First-principles data

With r2SCAN, we obtain for AgAuNiSr [R3m] a density ρ of 8.286 g cm⁻³, a mean nearest-neighbor separation of 2.686 Å, an a of 4.496 Å, a c lattice constant of 15.49 Å and a mean bond length between the Ag site and its 6 nearest neighbours of 2.651 Å.

Calculations on NbSi2C3 [Imm2] with r2SCAN yield a density ρ of 4.434 g cm⁻³, a mean nearest-neighbor separation of 1.925 Å, an a of 3.126 Å, a lattice parameter b of 9.756 Å, a c lattice constant of 4.546 Å and a mean bond length between the Nb site and its 4 nearest neighbours of 2.121 Å.

Calculations on ordered Sr0.5Ba0.5F2 [R-3m] with r2SCAN yield a density ρ of 4.636 g cm⁻³, a mean nearest-neighbor separation of 2.541 Å, an a of 4.242 Å, a c lattice constant of 20.76 Å and a mean bond length between the Ba site and its 8 nearest neighbours of 2.646 Å.

With r2SCAN, we obtain for Hf3Pb [Pm-3m] a density ρ of 13.94 g cm⁻³, a mean nearest-neighbor separation of 3.151 Å, an a of 4.456 Å and a mean bond length between the Hf site and its 12 nearest neighbours of 3.151 Å.

With r2SCAN, we obtain for ordered Na0.5Li0.5CaAs0.5P0.5 [Pm] (2/2 superlattice) a density ρ of 2.378 g cm⁻³, a mean nearest-neighbor separation of 2.822 Å, an a of 6.710 Å, a lattice parameter b of 4.763 Å, a c lattice constant of 9.440 Å and an interaxial angle β in the conventional cell of 90.03 °.

With r2SCAN, we obtain for ordered Cd0.25Hg0.75F2 [Pm] a density ρ of 9.419 g cm⁻³, a mean nearest-neighbor separation of 2.313 Å, an a of 5.944 Å, a lattice parameter b of 3.631 Å, a c lattice constant of 7.075 Å and an interaxial angle β in the conventional cell of 90.10 °.

When NiMgSb (F-43m) is measured, a = 6.048 Å (cubic fluorite-like). With r2SCAN, we obtain for half-Heusler NiMgSb a density ρ of 6.193 g cm⁻³, a mean nearest-neighbor separation of 2.612 Å, an a of 6.033 Å and a mean bond length between the Mg site and its 4 nearest neighbours of 2.612 Å.

Calculations on PbLiCl3 [Pm] with r2SCAN yield a density ρ of 3.669 g cm⁻³, a mean nearest-neighbor separation of 2.462 Å, an a of 5.495 Å, a lattice parameter b of 4.306 Å, a c lattice constant of 6.284 Å and an interaxial angle β in the conventional cell of 102.7 °.

With r2SCAN, we obtain for MoIrGe [F-43m] a density ρ of 11.66 g cm⁻³, a mean nearest-neighbor separation of 2.555 Å, an a of 5.902 Å and a mean bond length between the Mo site and its 4 nearest neighbours of 2.555 Å.

With r2SCAN, we obtain for MgRh3Ca2 [R-3m] a density ρ of 6.180 g cm⁻³, a mean nearest-neighbor separation of 2.789 Å, an a of 5.521 Å, a c lattice constant of 12.62 Å and a mean bond length between the Mg site and its 6 nearest neighbours of 2.639 Å.

With r2SCAN, we obtain for WTaHf2Si2 [P-4m2] a density ρ of 12.51 g cm⁻³, a mean nearest-neighbor separation of 2.695 Å, a mean interatomic distance between tantalum and its 8 nearest neighbouring atoms of 2.673 Å and a mean interatomic distance between tungsten and its 8 nearest neighbouring atoms of 2.673 Å.

Calculations on L12 Ru3Nb (ε_[001] = -1%, uniaxial) with r2SCAN yield a density ρ of 11.37 g cm⁻³, a mean nearest-neighbor separation of 2.729 Å, a smallest first-neighbour distance of ruthenium of 2.729 Å, a maximum first-shell Ru–neighbour separation r_max of 2.748 Å and an average strain perpendicular to the loading direction of 0.363 %.

With r2SCAN, we obtain for Ir2LuB2N [I4/mmm] a density ρ of 13.64 g cm⁻³, a mean nearest-neighbor separation of 1.899 Å and a mean interatomic distance between lutetium and its 4 nearest neighbouring atoms of 2.686 Å.

Calculations on Ti2VAlC2 [P3m1] with r2SCAN yield a density ρ of 4.546 g cm⁻³, a mean nearest-neighbor separation of 2.191 Å, an a of 3.022 Å, a c lattice constant of 18.26 Å and an average distance from the V site to its first coordination shell of 2.082 Å.

Calculations on SnCr3Ge2 [P6/mmm] with r2SCAN yield a density ρ of 7.346 g cm⁻³, a mean nearest-neighbor separation of 2.539 Å, an a of 5.189 Å, a c lattice constant of 4.072 Å and a mean bond length between the Cr site and its 10 nearest neighbours of 2.568 Å.

Calculations on AgInS2O8 [C2/m] with HSE06 yield a density ρ of 3.962 g cm⁻³, a mean nearest-neighbor separation of 1.589 Å, an a of 8.403 Å, a lattice parameter b of 5.334 Å, a c lattice constant of 7.776 Å and an interaxial angle β in the conventional cell of 86.19 °.